Simulation summary

Formula & System & Functional & Remark & Result \\
\hline
Pca2_1 HfO$_{2}$ with 12.5 cat.% Al filling consecutive cation layers one by one along the a axis and compensating V_O on 3.12% of O sites & unstressed Hf$_{28}$Al$_{4}$O$_{62}$ supercell, single-domain, long axis labelled 1, positive 3 along the polarization relative to the fluorite parent phase & DFT (PBEsol) & not checked against measurements & piezoelectric stress coefficient e$_{33}$ -2.14 C m⁻²; piezoelectric stress coefficient e$_{31}$ -2.05 C m⁻²; piezoelectric stress coefficient e$_{32}$ -1.56 C m⁻²; piezoelectric stress coefficient e$_{15}$ -0.28 C m⁻²; piezoelectric stress coefficient e$_{24}$ 0.63 C m⁻² \\
w-GaN:La with La at 33.3% of cation sites & (0001) film, -3% biaxial strain, one Ga$_{32}$La$_{16}$N$_{48}$ SQS, single-domain & DFT (PBEsol) & not checked against measurements; functionals disagree widely & piezoelectric stress coefficient e$_{33}$ -0.13 C m⁻² \\
Hf$_{0.5}$Zr$_{0.5}$O$_{2}$:Sc (Pca2₁, 12.5% cation-site substitution, 3.12% of O sites vacant for charge balance) & single-domain (001) epitaxial film at +2% in-plane biaxial strain, single Hf$_{14}$Zr$_{14}$Sc$_{4}$O$_{62}$ SQS, 1 ∥ long axis, 3 ∥ polarization defined relative to the fluorite phase & r2SCAN meta-GGA & not checked against measurements; the polar phase is strongly distorted & piezoelectric stress coefficient e$_{33}$ -1.50 C m⁻²; piezoelectric stress coefficient e$_{31}$ -2.39 C m⁻²; piezoelectric stress coefficient e$_{32}$ -1.75 C m⁻²; piezoelectric stress coefficient e$_{15}$ -0.32 C m⁻²; piezoelectric stress coefficient e$_{24}$ 0.48 C m⁻² \\
Hf$_{0.5}$Zr$_{0.5}$O$_{2}$:Ba (Pca2₁, 3.12% cation-site substitution, 1.56% of O sites vacant for charge balance) & single-domain (111) epitaxial film at 0% in-plane biaxial strain, single Zr$_{16}$Hf$_{15}$BaO$_{63}$ SQS, 1 ∥ long axis, 3 ∥ polarization defined relative to the fluorite phase & r2SCAN+rVV10 & not checked against measurements & piezoelectric stress coefficient e$_{33}$ -1.55 C m⁻²; piezoelectric stress coefficient e$_{31}$ -1.58 C m⁻²; piezoelectric stress coefficient e$_{32}$ -1.80 C m⁻²; piezoelectric stress coefficient e$_{15}$ -0.25 C m⁻²; piezoelectric stress coefficient e$_{24}$ 0.60 C m⁻² \\
wurtzite AlN with Ca on 12.5% of the cation sites and Hf on 12.5% of the cation sites & stress-free, one quasi-random Al36Ca6Hf6N48 cell, single domain & DFT-LDA & not checked against measurements & piezoelectric stress coefficient e$_{33}$ 2.17 C m⁻²; piezoelectric stress coefficient e$_{31}$ -0.72 C m⁻²; piezoelectric stress coefficient e$_{15}$ -0.32 C m⁻²; effective piezoelectric stress coefficient e$_{31}$,f of a clamped film -1.89 C m⁻² \\
Si-substituted wurtzite AlN (cation-site fraction 6.25%) with compensating cation vacancies (cation-site fraction 2.08%) & (0001) film, -1% biaxial strain, one Al$_{44}$Si$_{3}$N$_{48}$ SQS, single-domain & DFT-LDA & not checked against measurements & piezoelectric stress coefficient e$_{33}$ 1.48 C m⁻²; piezoelectric stress coefficient e$_{31}$ -0.70 C m⁻²; piezoelectric stress coefficient e$_{15}$ -0.44 C m⁻²; effective piezoelectric stress coefficient e$_{31}$,f of a clamped film -1.12 C m⁻² \\
wurtzite AlN co-doped with Mg (4.17% of cation sites) and Zr (4.17% of cation sites) & single-domain, fully relaxed Al$_{44}$Mg$_{2}$Zr$_{2}$N$_{48}$ supercell, one special quasi-random structure & HSE06 hybrid DFT & not checked against measurements & piezoelectric stress coefficient e$_{33}$ 1.75 C m⁻²; piezoelectric stress coefficient e$_{31}$ -0.63 C m⁻²; piezoelectric stress coefficient e$_{15}$ -0.32 C m⁻²; effective piezoelectric stress coefficient e$_{31}$,f of a clamped film -1.23 C m⁻² \\
polar orthorhombic (Pca21) ZrO2 with Sr on 3.12% of the cation sites and W on 3.12% of the cation sites & stress-free, one quasi-random Zr30SrWO64 cell, single domain, axis 1 the long one and 3 along the polarization as counted from fluorite & r2SCAN+rVV10 & not checked against measurements & piezoelectric stress coefficient e$_{33}$ -1.88 C m⁻²; piezoelectric stress coefficient e$_{31}$ -2.25 C m⁻²; piezoelectric stress coefficient e$_{32}$ -1.99 C m⁻²; piezoelectric stress coefficient e$_{15}$ -0.30 C m⁻²; piezoelectric stress coefficient e$_{24}$ 0.76 C m⁻² \\
HfO$_{2}$:Mg (Pca2₁, 3.12% cation-site substitution, 1.56% of O sites vacant for charge balance) & single-domain (001) epitaxial film at 0% in-plane biaxial strain, single Hf$_{31}$MgO$_{63}$ SQS, 1 ∥ long axis, 3 ∥ polarization defined relative to the fluorite phase & r2SCAN+rVV10 & not checked against measurements & piezoelectric stress coefficient e$_{33}$ -1.25 C m⁻²; piezoelectric stress coefficient e$_{31}$ -1.42 C m⁻²; piezoelectric stress coefficient e$_{32}$ -1.39 C m⁻²; piezoelectric stress coefficient e$_{15}$ -0.22 C m⁻²; piezoelectric stress coefficient e$_{24}$ 0.61 C m⁻² \\
polar orthorhombic (Pca21) ZrO2 with La on 6.25% of the cation sites and compensating vacancies on 1.56% of the O sites & (001) film at -2% biaxial strain, one quasi-random Zr30La2O63 cell, single domain, axis 1 the long one and 3 along the polarization as counted from fluorite & r2SCAN+rVV10 & not checked against measurements; functionals disagree widely & piezoelectric stress coefficient e$_{33}$ -0.92 C m⁻² \\
w-GaN:In with In at 8.33% of cation sites & single-domain, fully relaxed Ga$_{44}$In$_{4}$N$_{48}$ supercell, one special quasi-random structure & r2SCAN+rVV10 & not checked against measurements & piezoelectric stress coefficient e$_{33}$ 0.84 C m⁻²; piezoelectric stress coefficient e$_{31}$ -0.46 C m⁻²; piezoelectric stress coefficient e$_{15}$ -0.33 C m⁻²; effective piezoelectric stress coefficient e$_{31}$,f of a clamped film -0.68 C m⁻² \\
HfO$_{2}$:Ca (Pca2₁, 3.12% cation-site substitution, 1.56% of O sites vacant for charge balance) & single-domain (111) epitaxial film at +1% in-plane biaxial strain, single Hf$_{31}$CaO$_{63}$ SQS, 1 ∥ long axis, 3 ∥ polarization defined relative to the fluorite phase & DFT-LDA & not checked against measurements & piezoelectric stress coefficient e$_{33}$ -1.24 C m⁻²; piezoelectric stress coefficient e$_{31}$ -1.22 C m⁻²; piezoelectric stress coefficient e$_{32}$ -1.34 C m⁻²; piezoelectric stress coefficient e$_{15}$ -0.17 C m⁻²; piezoelectric stress coefficient e$_{24}$ 0.67 C m⁻² \\